According to HSE06 on r2SCAN geometries, a Ga atom (bonded to 4 O; 3.92 Å from the defect) at an O vacancy (charge +2; the missing O was bonded to 2 In and 1 Zn; nearest metals In at 2.2 Å, Ga at 2.4 Å, Zn at 2.7 Å, Ga at 3.0 Å and In at 3.0 Å) in amorphous InGaZnO4 (a-InGaZnO4) (remark: such values missed their lab check; a learned potential made the glass; the sign means little, as η is near 1) has a quadrupole interaction constant C_Q of the ⁷¹Ga nucleus of -9.2 MHz.

At the CCSD(T)//ωB97X-D3(BJ) level, the dissociation of gaseous TiH3(SH) into TiH3 and SH (remark: not checked against measurements) shows a 0 K bond dissociation energy of 3.37 eV.

At the CCSD(T)//ωB97X-D3(BJ) level, the gas-phase dissociative electron attachment e⁻ + NbO(OH) → NbO⁻ + OH (remark: not checked against measurements; some of this molecule's thresholds have a large triples correction) shows a thermodynamic threshold energy at 0 K of 3.41 eV.

According to optB88-vdW//rev-vdW-DF2, Me-amd* + SiH* formation from SiHN(C(CH3)(NCH3))(CH3)* on a (10-15)-oriented Ru surface (Me-amd: N,N'-dimethylacetamidinate) (remark: not checked against measurements) has a ΔrE for separately adsorbed species of -0.65 eV.

At the B2GP-PLYP-D3(BJ)//ωB97X-D3(BJ) level, electron-impact ion-pair formation from gas-phase RhI(CO)2 giving Rh(CO)2⁺ and I⁻ (remark: not checked against measurements; a ground state's spin is unsure) shows a thermodynamic threshold energy at 0 K of 7.74 eV.

According to transition-state theory on RPBE//r2SCAN+rVV10, the etch step (*O)2SiF(OH) + HCl(g) → (*O)SiClF(OH) + *OH (HCl breaking the Si-O back bond) on amorphous SiO2 with 4.1 OH per nm² (at a site where one Si atom starts bonded to F at 1.59, O at 1.59, O at 1.61, O at 1.63 Å, 1.45 nm² cell) (remark: r2SCAN+rVV10 missed its lab check on barriers; one patch of a glass that a learned potential made; one site of one small amorphous model; the reference surface relaxed to a lower form; the surface is metastable, as it has a lower form) has a log10 of the rate in s⁻¹ at which a free site reacts over the barrier with the gas at 1 Torr, 25 °C of -25.6, a log10 of the rate in s⁻¹ at which a free site reacts over the barrier with the gas at 1 Torr, 250 °C of -13.7, a log10 of the rate in s⁻¹ at which a free site reacts over the barrier with the gas at 1 Torr, 600 °C of -7.3 and a log10 of the rate constant (s⁻¹) from the adsorbed state at 25 °C of -17.4.

According to GGA-PBEsol, SrRh6As4 (P-6m2) (r2SCAN structure) has a ρ₀λ product along a (constant mean free path approximation) of 18.9 ×10⁻¹⁶ Ω m², a ρ₀λ product along c (constant mean free path approximation) of 19.1 ×10⁻¹⁶ Ω m² and a ρ0λ from the directionally averaged conductivity in the constant-mean-free-path approximation of 19.0 ×10⁻¹⁶ Ω m².

According to r2SCAN+rVV10, a surface O atom (bonded to 5 Mg; level with the surface's top heavy atom; one of 16 alike) of clean MgO(100) has a minimum bond distance r_min(O–Mg) of 2.10 Å and a d_max(O–Mg) of 2.12 Å.

According to a collision-limit estimate on ωB97M(2)//PBE0-D3(BJ), the gas-phase reaction AlEt3(PH3) → AlEt3 + PH3 (remark: not checked against measurements) has a common logarithm of an upper bound on the high-pressure-limit rate constant in s⁻¹ at 200 °C of 12.4.

At the r2SCAN+rVV10 level, a free-standing ZrO2 slab (parent phase: polar orthorhombic Pca21, orientation: (101), cation layers: 8) (polar along c, each face carrying 3 HF per 37 Å² surface cell) (remark: not checked against measurements; it may have no barrier to the lower form; sensitive to the arrangement of H; only metastable) shows a vacuum level of the positively polarized surface relative to the negatively polarized surface of -2.21 eV and an ionisation energy minus that of the adsorbate-free film (taken from the bulk valence band edge, mean of both sides) of 0.08 eV.

According to HISS, V_{Si} in zinc-blende SiGe (F-43m) (ordered compound, not a random alloy, M_tot(q = -2) = 2 μB, M_tot(q = -3) = 1 μB) (remark: the spin is unsure; one charge would lose its carrier to a band; this method missed its lab check) has a (-2/-3) charge transition level above the VBM of 1.37 eV and a (-2/-3) charge transition level below the CBM of -0.02 eV.

At the HSE level, Si_{As} in AlIn3As4 (P-43m) (ordered structure, atoms exchanged with the bulk elements) (remark: not converged with the cell's size; not checked against measurements) shows a formation energy in the 0 charge state with the Fermi level at the valence band maximum of 2.28 eV.

At the r2SCAN ΔSCF level, the nearest metal to an H on metal at interstitial H (charge -1) in amorphous In-Ga-Zn oxide (In:Ga:Zn = 1:3:6) (remark: not checked against measurements; a learned potential made the glass; without the cell's charged background, about 0.2 eV higher per unit of positive charge; some sites include a lasting rearrangement of the glass; most sites probably have a lower form) shows a mean shift in Ga 2p core-electron binding energy (ΔCEBE) across 7 sites where the atom is gallium, measured from that element's average in the defect-free film of -0.18 eV, a minimum Ga 2p core-level binding-energy shift over 7 Ga sites (relative to the Ga mean in the defect-free film) of -0.49 eV, a shift in Ga 2p core-electron binding energy (ΔCEBE) from the Ga average of the film without defects, maximum of 7 gallium sites of 0.19 eV, a mean shift in Zn 2p core-electron binding energy (ΔCEBE) across 9 sites where the atom is zinc, measured from that element's average in the defect-free film of 0.12 eV, a minimum Zn 2p core-level binding-energy shift over 9 Zn sites (relative to the Zn mean in the defect-free film) of -0.22 eV and a shift in Zn 2p core-electron binding energy (ΔCEBE) from the Zn average of the film without defects, maximum of 9 zinc sites of 0.68 eV.

According to ωB97M-V//ωB97X-D3(BJ), the gas-phase ion-pair formation e⁻ + Co(CO)(NO)(CNMe) → Co(NO)(CNMe)⁻ + CO⁺ + e⁻ (CNMe: methyl isocyanide) (remark: not checked against measurements; spin-contaminated) has a thermodynamic threshold energy at 0 K of 14.43 eV.

According to RPBE, an isolated Cu adatom at an Ti-alloyed A-type step edge on Cu(111) (Ti in alternate edge sites) (remark: the added element's arrangement is assumed) has a step-foot site energy referenced to the terrace of -0.630 eV.

At the ωB97M-V//ωB97X-D3(BJ) level, gaseous GaHCl2 (name: dichlorohydridogallium) shows a Ga 4p component of the MO hosting the attached electron after geometry relaxation of the anion of 38 %, a Ga 4s component of the MO hosting the attached electron after geometry relaxation of the anion of 26 %, a Cl 3p component of the MO hosting the attached electron after geometry relaxation of the anion of 18 %, a H 1s component of the MO hosting the attached electron after geometry relaxation of the anion of 10 %, a fraction of the relaxed anion's excess-electron orbital outside the occupied free-atom shells of 7 % and an rms radius of the added electron's orbital at the anion equilibrium geometry of 2.0 Å.

At the optB88-vdW//rev-vdW-DF2 level, the decomposition of surface-bound SiH4 to surface-bound SiH3 and H on Mo(110) with 10.7 coadsorbed F atoms per nm² (supercell area of 1.12 nm²) (remark: not checked against measurements; the layer rearranges into a higher form than its reference, and a lower one may exist; an adsorbed state may be short-lived; it may split as it lands; the layer has a lower arrangement that the search missed) shows a ΔrE for separately adsorbed species of -0.94 eV.

At the PBEsol on rescaled r2SCAN geometries level, cleavage through a sheet of interstitial H in the (0001) plane of SiC (P63mc) (4H polytype, 24.4 H per nm² or 2 per primitive cell of the plane, neutral cell, cut between atomic planes 1.89 Å apart, with Si outermost on one side and C on the other) (remark: not checked against measurements; may depend on the slab's thickness; the guests by themselves already part the crystal) shows an E_seg per H atom (bulk → relaxed cleavage surface, negative values weaken cohesion) of -1.88 eV, a relative change in relaxed cleavage energy compared with the pristine crystal of -99.0 % and a relaxed W_sep (total for the two surfaces) of 0.074 J/m2.

At the B2GP-PLYP-D3(BJ)//ωB97X-D3(BJ) level, gaseous RuHF2⁺ (triplet, cation of: difluorohydridoruthenium) shows an electronic energy of the quintet relative to the triplet of 0.10 eV.

At the ωB97M-V with measured sublimation enthalpies level, the reaction Rh(CH2CHCH2)(CO)2(g) + 3 O3(g) → Rh(s) + 5/6 CH3CHCH2(g) + 5/2 CO2(g) + 3 O2(g) (remark: this method missed its lab check) shows a reaction enthalpy at 298 K of -13.94 eV.

According to r2SCAN-D4//ωB97X-D3(BJ), the gas-phase dissociation BH2(OtBu) → BH(OtBu) + H (remark: not checked against measurements) has a 0 K bond dissociation energy of 4.16 eV.

At the GGA-PBEsol level, 4H-structured CdZrO3 (unstressed) (remark: not checked against measurements; the 4H hexagonal cell's phonons weren't tested) shows a relative energy (perovskite = 0) of 276.7 meV per formula unit.

At the PBE0-D3(BJ)//ωB97X-D3(BJ) level, the gas-phase ion-pair formation e⁻ + Ga(CH2tBu)Cl2 → GaCl2⁻ + CH2tBu⁺ (rearranged) + e⁻ (remark: not checked against measurements) shows a thermodynamic threshold energy at 0 K of 6.48 eV.

At the transition-state theory on rev-vdW-DF2//r2SCAN+rVV10 level, the reaction O-H* + Ru(EtCp)2 → O-Ru(EtCp)* + EtCpH (Ru(EtCp)2 = bis(ethylcyclopentadienyl)ruthenium) on wurtzite CoO(0001) with 5.7 bridging OH per nm² (a model of native cobalt oxide) (1.40 nm² supercell, gas pressure 10 Pa) (remark: this method missed its lab check on sticking probabilities; this method nearly closes the oxide's gap) shows a log10 of the first-order rate constant for reaction of the adsorbed species, in s⁻¹, at 250 °C of -3.5.

According to scalar-relativistic Hartree-Fock, a neutral Ar atom interacting with a neutral Pb atom in vacuum (lowest-lying state found, measured from the free-atom dissociation limit) (remark: not checked against measurements; lacks spin-orbit coupling, which matters here) has an E_int at R = 2.8 Å of 0.368 eV and an E_int at R = 3 Å of 0.185 eV.

At the TASK on r2SCAN geometries level, ZnO (P63mc) with Nb on 2.78% of the Zn sites (1.2×10²¹ cm⁻³) (periodic array of neutral dopants, at the undoped r2SCAN lattice, site symmetry m, no spin-orbit coupling) (remark: not checked against measurements; another form is close in energy, and other methods may prefer it) shows an electron Fermi energy (EF − Ec) from the unperturbed host band structure at the same carrier concentration of 1.139 eV and an electronic density of states at EF from the undoped band structure, rigidly filled with the same number of conduction electrons of 2e+21 per eV per cm³.

According to HSE06 on r2SCAN geometries, an O atom (bonded to 1 In, 1 Ga and 1 Zn; to 2 In, 1 Ga and 1 Zn without the defect; 1.97 Å from the defect) at an O vacancy (charge +2; the missing O was bonded to 1 Ga and 3 Zn; nearest metals Ga at 1.8 Å, Zn at 2.0 Å, Zn at 2.2 Å, Zn at 2.7 Å and In at 3.6 Å) in a-InGaZnO (In:Ga:Zn = 2:1:2) (remark: such values missed their lab check; a learned potential made the glass) has a ¹⁷O quadrupolar coupling constant C_Q of 4.55 MHz.

According to LDA, La/Ta co-doped tetragonal ZrO2 (P42/nmc) with 6.25% La and 6.25% Ta on the cation sites (relaxed lattice parameters and positions (zero stress), one Zr28La2Ta2O64 SQS, no configurational averaging) (remark: not checked against measurements) has a theoretical electronic band gap (counting any defect levels) of 3.79 eV.

At the HSE level, polar orthorhombic Hf0.5Zr0.5O2 (space group 29) with cation-site Cd at 6.25% and compensating O vacancies on 3.12% of the O sublattice (relaxed lattice parameters and positions (zero stress), one Hf15Zr15Cd2O62 SQS, no configurational averaging) shows a ⟨ε^S⟩, static relative permittivity of 22.3, a clamped static relative permittivity along a (long axis) of 19.8, a b-axis static k value at fixed strain of 23.1 and an εcc(0) at fixed strain, c being the polar axis of 24.0.

According to HSE06 on r2SCAN geometries, an In atom (bonded to 5 O; to 6 O without the defect; 2.62 Å from the defect) at an O vacancy holding two H (charge +2; as one H on metal and a hydroxyl; the missing O was bonded to 3 In and 1 Ga; nearest metals In at 2.1 Å, Ga at 2.1 Å, In at 2.4 Å, In at 2.6 Å and In at 3.3 Å) in indium gallium oxide (amorphous, 2 In per 1 Ga) (remark: such values missed their lab check, which had only other elements; a learned potential made the glass) has a ¹¹⁵In C_Q of -233 MHz.

At the HSE06 on r2SCAN geometries level, Ru diffusion by exchange with a vacancy in ZrN (Fm-3m) (replacing zirconium, with a zirconium-site vacancy as its partner) (remark: not checked against measurements; a lower path may be missing; a hybrid on so coarse a k-mesh is unreliable in a metal; activation energies built on it missed their lab check) shows a 3D migration barrier of 3.01 eV and an energy of the highest solute–vacancy exchange transition state above the lowest-energy solute–vacancy pair of 3.01 eV.

At the optB88-vdW//r2SCAN+rVV10 level, the reaction C5H13O2Si* + H2O → C5H14O3Si + H* at a full inhibitor layer of trimethoxy(propyl)silane (bound by Si(nPr)(OMe)3 + H* → SiC5H13O2* + CH4O; 1.6 per nm²) on amorphous Ta2O5 with 4.7 OH per 100 Å² of surface (surface cell area 1.27 nm²) (remark: r2SCAN+rVV10 missed its lab check on layers' densities and losses; one patch of a glass that a learned potential made; other bonds change too; the slab has a lower form) shows a barrier height measured from the adsorbed state of 2.54 eV, an apparent activation energy relative to the separated reactants of 2.00 eV, a ΔE, separated reactants → adsorbed products of -0.15 eV, a reaction energy from the separated reactants to the separated products of 1.70 eV and an energy required to desorb the gaseous product of 1.85 eV.